First-principles data

At the r2SCAN-D4//ωB97X-D3(BJ) level, the dissociative (e,2e) ionization of gas-phase WO2(OH) to OH⁺ and neutral WO2 (remark: not checked against measurements) shows a thermochemical threshold Eth(0 K) of 18.34 eV. According to RPBE, cubic Fe in No. 229 (under (112)[-1-11] shear, all other stress components relaxed) (remark: the same calculation in PBEsol missed its lab check; functionals differ widely for this metal) has an ideal shear strength (first maximum of the true stress) of 5.28 GPa. According to rev-vdW-DF2, MoO2Cl adsorbed on Si-terminated tetragonal MoSi2(112) (remark: this method missed its lab check; the surface itself rearranges) has a surface binding energy of the adsorbate, Eb (negative if bound) of -4.80 eV and a reaction energy to form it from solid molybdenum and gaseous HCl, H2O and H2 of -3.02 eV. According to detailed balance with unit sticking on r2SCAN+rVV10//rev-vdW-DF2, SiCl3I adspecies on the Si termination of CoSi2(111) (remark: the same calculation in rev-vdW-DF2 missed its lab check on binding energies) has a log10 k_des (s⁻¹) at 200 °C of 12.0, a log10 k_des (s⁻¹) at 300 °C of 12.8 and a log10 k_des (s⁻¹) at 400 °C of 13.2. At the ωB97M-V//ωB97X-D3(BJ) level, gaseous Co(EtCp)2⁺ (cation of: bis(ethylcyclopentadienyl)cobalt) shows a multiplicity of the electronic ground state of 1. At the RPBE on r2SCAN+rVV10 geometries level, single Pb atom on freestanding monolayer h-BN with a tetravacancy (one N and its three nearest neighbours missing) (remark: the same calculation in r2SCAN+rVV10 missed its lab check) shows a binding strength at the deepest site, measured from the isolated atom (positive if bound) of 4.00 eV, an energy at the top of the pass-through barrier, relative to the atom far from the sheet of -3.83 eV, a relative energy of the deepest site (zero: adatom on pristine sheet) of -3.99 eV and an energy of the penetration transition state referenced to the adatom on the pristine sheet of -3.81 eV. According to transition-state theory on r2SCAN+rVV10, the etch step (*Si)2(*SiF)SiF + HCl(g) → (*Si)2SiClF + *SiHF (HCl breaking the Si-Si dimer bond) on fluorine-passivated Si(100)-2×1 surface with one fluorine atom on each dimer atom (in-plane cell area of 1.18 nm²) (remark: this method missed its lab check on barriers) has a base-10 logarithm of the reaction rate in s⁻¹ per unoccupied site, starting from the gaseous reactant at 1 Torr and 25 °C of -15.7, a base-10 logarithm of the reaction rate in s⁻¹ per unoccupied site, starting from the gaseous reactant at 1 Torr and 250 °C of -7.8, a base-10 logarithm of the reaction rate in s⁻¹ per unoccupied site, starting from the gaseous reactant at 1 Torr and 600 °C of -3.4, a decadic logarithm of the barrier-crossing rate constant in s⁻¹ from the adsorbed state at 25 °C of -9.9 and a decadic logarithm of the barrier-crossing rate constant in s⁻¹ from the adsorbed state at 250 °C of -0.7. According to rev-vdW-DF2 on r2SCAN+rVV10 geometries, one V atom on free-standing monolayer 1H-MoS2 with a vacancy of one Mo and all its six S neighbours (remark: the same calculation in r2SCAN+rVV10 missed its lab check; the empty opening is metastable; a lower state that displaces an atom of the sheet isn't counted) has a binding strength at the deepest site, measured from the isolated atom (positive if bound) of 6.46 eV and a relative energy of the deepest site (zero: adatom on pristine sheet) of -3.80 eV. According to r2SCAN on HSE06 geometries, Sb on Si's site in beta-Si3N4 in P63/m (charge 0, spin 1/2, about Cs symmetry) (remark: this charge is never the stable one) has a total nitrogen spin population of 0.61 electrons, a total antimony spin population of 0.32 electrons and a total silicon spin population of 0.06 electrons. According to harmonic transition-state theory on rev-vdW-DF2, the step with initial state cyclo[C(CH3)(O)CHCHCHCH]* and final state CH3C(O)CHCHCHCH* on Ir (211) (remark: this method missed its lab check on barriers) has a log₁₀ of the forward rate constant kf (s⁻¹) at 200 °C of 2.5, a log₁₀ of the forward rate constant kf (s⁻¹) at 300 °C of 4.4, a log₁₀ of the forward rate constant kf (s⁻¹) at 400 °C of 5.7 and a log10(k_−1/s⁻¹), reverse step, T = 300 °C of 2.4. According to rev-vdW-DF2//r2SCAN+rVV10, tricarbonyl(cycloheptatriene)molybdenum adsorbed on a full inhibitor layer of (dimethylamino)trimethylsilane (bound by SiMe3(NMe2) → SiC5H14N* + ½ H2; 2.0 per nm²), less one molecule per cell, on bare Mo(110) (1.54 nm² cell) (remark: not checked against measurements; the adsorbed molecule has taken so much charge that it has all but reacted) has a molecular adsorption energy, E(surface + molecule) − E(surface) − E(molecule) of -5.18 eV. According to ωB97M(2)//PBE0-D3(BJ), the gas-phase reaction ZnHEt → ZnH2 + C2H4 (remark: not checked against measurements) has a one-step activation enthalpy at 298 K of 186.5 kJ/mol. According to DFT-r2SCAN, a single Mo impurity in phosphosilicate glass at 1 P : 8 Si (total cell charge 0, mean over cells of the lowest-energy site) (remark: the glass is a bond-switching model) has a Bader charge of Mo of 2.04 e and a net magnetic moment (spin) of 0 Bohr magnetons. According to G₀W₀@r2SCAN + r2SCAN+rVV10 relaxation energies, an Y atom occupying a Mo lattice site (YMo) in 2H-MoSe2 (remark: a charge may not be stable; less sure for a partly filled d or f shell; not converged with the cell's size; not checked against measurements) has a (2-/3-) defect level above the top of the valence band of 1.31 eV. At the ωB97X-D3(BJ) level, TS(AlH(CH3)2 + Cl → AlH(CH2)(CH3) + HCl, gas-phase abstraction) (on the doublet surface) shows a length of the breaking C–H bond of 1.83 Å, a Mayer bond order of the breaking C–H bond of 0.17, a forming Cl–H bond length of 1.35 Å and a Mayer bond order (MBO) of the Cl–H bond being formed of 0.78. According to ωB97M-V//ωB97X-D3(BJ), the reaction HCN⁺(g) → CH(g) + N⁺(g) (parent molecule: hydrogen cyanide) (remark: not checked against measurements) has an energy change on dissociation at 0 K of 10.80 eV. At the r2SCAN-D4//PBE0-D3(BJ) level, the gas-phase reaction SiHMe3 + NH3 → SiHMe2(NH2) + CH4 (remark: not checked against measurements; the barrier from the reactants' complex may be much higher) shows a ΔH^‡ at 298 K for one step, referenced to isolated reactants of 196.0 kJ/mol. At the DFT-PBEsol level, Ru4 cluster adsorbed on clean RuO2(110) (most stable three-dimensional or standing geometry) (remark: the slab's magnetism may be an artefact) shows a smallest Ru-Ru separation within the cluster of 2.25 Å, a shortest adsorbate–O(surface) distance of 1.90 Å, a total Bader charge of the cluster of 1.77 e, a Hirshfeld-partitioned net spin moment on the supported cluster of 0.0 Bohr magnetons and a binding energy of the cluster to the surface, relative to the free cluster in the same frozen geometry (positive if bound) of 10.52 eV. At the rev-vdW-DF2//r2SCAN+rVV10 level, the reaction O(g) → O(surface) on 4H-SiC(0001), with one H on each top Si atom, after adsorbing 12.2 O per nm² (0.98 nm² cell) (remark: r2SCAN+rVV10 missed its lab check on metals; a rebuilt layer, which a real surface needn't reach; on the hexagonally stacked one of this polytype's two terraces) shows a ΔEr averaged over coverage from 0 to this value of -7.31 eV. At the optB88-vdW//rev-vdW-DF2 level, the reaction Rh(acac)3(g) + 15/2 H2(g) → Rh(s) + 6 CO(g) + 9 CH4(g) (acac: acetylacetonate) (remark: this method missed its lab check, putting depositions too far uphill) shows a reaction energy without zero-point or thermal corrections of -0.34 eV, a Gibbs free energy of reaction at 200 °C and 1 bar partial pressure of each gas of -5.47 eV, a Gibbs free energy of reaction at 300 °C and 1 bar partial pressure of each gas of -6.61 eV and a Gibbs free energy of reaction at 400 °C and 1 bar partial pressure of each gas of -7.70 eV. At the rev-vdW-DF2 level, the surface step TaHF4* + H* ⟶ TaF4* + H2* on Al3Ta(110) terminated by Al (remark: this method missed its lab check) shows an activation energy relative to the separately adsorbed reactants of 0.65 eV. At the r2SCAN+rVV10 with HSE06 band edges level, a N atom occupying an As lattice site (NAs) in zinc-blende InAs in No. 216 (remark: this method missed its lab check) shows an only stable charge state of 0.00 e. According to HSE06 ΔSCF, a Ge atom (bonded to 2 Si at 2.39 Å and 2 Ge at 2.44 Å; 8.4 Å into the Si0.75Ge0.25 from the interface) in a stack of nitrided SiO2 on Si0.75Ge0.25(110) strained to Si (remark: atoms' shifts narrowly missed their lab check; one small model of the interface) has a ΔBE(Ge 2p) vs. the Si0.75Ge0.25 interior mean of 0.04 eV. According to CCSD(T)//PBE0-D3(BJ), the gas-phase reaction ReO3I → ReO3 + I has a bond-breaking enthalpy at 298 K of 280.3 kJ/mol.